First-principles data

compound & symmetry & theory & remark & result \\
\hline
Mg$_4$TeSe$_3$ & R$\bar{3}$m & an optimally tuned hybrid (PBE-based, with a spin-orbit correction) & - & calculated difference between the minimum direct gap and the fundamental gap with the optimally tuned hybrid functional 0.99 eV \\
Cs$_2$ZnTe$_2$ & Ibam & an optimally tuned hybrid (PBE-based, with a spin-orbit correction) & - & calculated difference between the minimum direct gap and the fundamental gap with the optimally tuned hybrid functional 0.04 eV \\
germanium diselenide & P4$_2$/nmc & an optimally tuned hybrid (PBE-based, with a spin-orbit correction) & - & calculated difference between the minimum direct gap and the fundamental gap with the optimally tuned hybrid functional 0.00 eV \\
CuSi$_2$P$_3$ & Cc & an optimally tuned hybrid (PBE-based, with a spin-orbit correction) & - & calculated difference between the minimum direct gap and the fundamental gap with the optimally tuned hybrid functional 0.00 eV \\
CuBe$_2$GaTe$_4$ & I$\bar{4}$2m & an optimally tuned hybrid (PBE-based, with a spin-orbit correction) & - & calculated difference between the minimum direct gap and the fundamental gap with the optimally tuned hybrid functional 0.81 eV \\
rock-salt magnesium selenide & Fm$\bar{3}$m & an optimally tuned hybrid (PBE-based, with a spin-orbit correction) & - & calculated difference between the minimum direct gap and the fundamental gap with the optimally tuned hybrid functional 0.94 eV \\
NiAs-type barium oxide & P6$_3$/mmc & an optimally tuned hybrid (PBE-based, with a spin-orbit correction) & - & calculated difference between the minimum direct gap and the fundamental gap with the optimally tuned hybrid functional 0.00 eV \\
Ag$_3$TaTe$_2$Se$_2$ & Cmm2 & an optimally tuned hybrid (PBE-based, with a spin-orbit correction) & - & calculated difference between the minimum direct gap and the fundamental gap with the optimally tuned hybrid functional 0.55 eV \\
wolframite-type gallium tantalate & - & an optimally tuned hybrid (PBE-based, with a spin-orbit correction) & - & calculated difference between the minimum direct gap and the fundamental gap with the optimally tuned hybrid functional 0.21 eV \\
YCu$_2$ScS$_4$ & P2/m & an optimally tuned hybrid (PBE-based, with a spin-orbit correction) & - & calculated difference between the minimum direct gap and the fundamental gap with the optimally tuned hybrid functional 0.35 eV \\
BeSiAs$_2$ & Pmc2$_1$ & an optimally tuned hybrid (PBE-based, with a spin-orbit correction) & - & calculated difference between the minimum direct gap and the fundamental gap with the optimally tuned hybrid functional 0.32 eV \\
thorium titanate & P$\bar{3}$1m & an optimally tuned hybrid (PBE-based, with a spin-orbit correction) & - & calculated difference between the minimum direct gap and the fundamental gap with the optimally tuned hybrid functional 0.13 eV \\
cadmium chloride & R$\bar{3}$m & an optimally tuned hybrid (PBE-based, with a spin-orbit correction) & - & calculated difference between the minimum direct gap and the fundamental gap with the optimally tuned hybrid functional 0.19 eV \\
hafnium pyroarsenate & C2 & an optimally tuned hybrid (PBE-based, with a spin-orbit correction) & - & calculated difference between the minimum direct gap and the fundamental gap with the optimally tuned hybrid functional 0.00 eV \\
thallium chloride & Pm$\bar{3}$m & an optimally tuned hybrid (PBE-based, with a spin-orbit correction) & - & calculated difference between the minimum direct gap and the fundamental gap with the optimally tuned hybrid functional 0.33 eV \\
HoAgO2 & R-3m & an optimally tuned hybrid (PBE-based) & 4f levels left out & calculated difference between the minimum direct gap and the fundamental gap with the optimally tuned hybrid functional 0.61 eV; optimally tuned α$_{SR}$ 24.8 %; spread of the WF selected for tuning 1.18 Å² \\
α-gallium germanium telluride & - & an optimally tuned hybrid (PBE-based, with a spin-orbit correction) & - & calculated difference between the minimum direct gap and the fundamental gap with the optimally tuned hybrid functional 0.00 eV \\
Ba$_2$ThZrO$_6$ & P2$_1$/c & an optimally tuned hybrid (PBE-based, with a spin-orbit correction) & - & calculated difference between the minimum direct gap and the fundamental gap with the optimally tuned hybrid functional 0.03 eV \\
Ba$_3$Sc$_2$O$_5$F$_2$ & I4/mmm & an optimally tuned hybrid (PBE-based, with a spin-orbit correction) & - & calculated difference between the minimum direct gap and the fundamental gap with the optimally tuned hybrid functional 0.20 eV \\
Zn$_2$TaN$_3$ & Cmc2$_1$ & an optimally tuned hybrid (PBE-based, with a spin-orbit correction) & - & calculated difference between the minimum direct gap and the fundamental gap with the optimally tuned hybrid functional 0.07 eV \\
W$_3$TeS$_5$ & Pm & an optimally tuned hybrid (PBE-based, with a spin-orbit correction) & - & calculated difference between the minimum direct gap and the fundamental gap with the optimally tuned hybrid functional 0.31 eV \\
SrCaTeSe & R3m & an optimally tuned hybrid (PBE-based, with a spin-orbit correction) & - & calculated difference between the minimum direct gap and the fundamental gap with the optimally tuned hybrid functional 1.03 eV \\
ScH2Br & P21/c & an optimally tuned hybrid (PBE-based, with a spin-orbit correction) & - & calculated difference between the minimum direct gap and the fundamental gap with the optimally tuned hybrid functional 0.30 eV \\
CsAgZrS$_3$ & P2$_1$/m & an optimally tuned hybrid (PBE-based, with a spin-orbit correction) & - & calculated difference between the minimum direct gap and the fundamental gap with the optimally tuned hybrid functional 0.12 eV \\
potassium lead chloride & P2$_1$/c & an optimally tuned hybrid (PBE-based, with a spin-orbit correction) & - & calculated difference between the minimum direct gap and the fundamental gap with the optimally tuned hybrid functional 0.11 eV \\
CsTeO3F & P21/c & an optimally tuned hybrid (PBE-based, with a spin-orbit correction) & - & calculated difference between the minimum direct gap and the fundamental gap with the optimally tuned hybrid functional 0.01 eV \\
Ba$_3$In$_4$O$_9$ & R32 & an optimally tuned hybrid (PBE-based, with a spin-orbit correction) & - & calculated difference between the minimum direct gap and the fundamental gap with the optimally tuned hybrid functional 0.00 eV \\
Sr$_2$CuAsTe & P6$_3$/mmc & an optimally tuned hybrid (PBE-based, with a spin-orbit correction) & - & calculated difference between the minimum direct gap and the fundamental gap with the optimally tuned hybrid functional 0.30 eV \\
Hf3O3N2 & Cmc21 & an optimally tuned hybrid (PBE-based, with a spin-orbit correction) & - & calculated difference between the minimum direct gap and the fundamental gap with the optimally tuned hybrid functional 0.02 eV \\
Ta$_3$NbO$_4$(AsO$_4$)$_4$ & P2$_1$ & an optimally tuned hybrid (PBE-based, with a spin-orbit correction) & - & calculated difference between the minimum direct gap and the fundamental gap with the optimally tuned hybrid functional 0.00 eV \\
gallium(III) telluride & Cc & an optimally tuned hybrid (PBE-based, with a spin-orbit correction) & - & calculated difference between the minimum direct gap and the fundamental gap with the optimally tuned hybrid functional 0.21 eV \\